Compound, Symmetry, Theory, Result
Ca₂CdZnSe₄, R3m, DFT (PBEsol), theoretical min. direct gap 1.136 eV
GeSnC3, R-3m, rVV10, lowest q = 0 optical phonon frequency ν_opt (minus sign if imaginary) -64.58 cm⁻¹
CsK₂BiF₆, R3, r2SCAN meta-GGA, ΔHf -2.83 eV/atom
HfRu₂TiO₈, Cmmm, DFT-LDA, theoretical energy gap 0.00 eV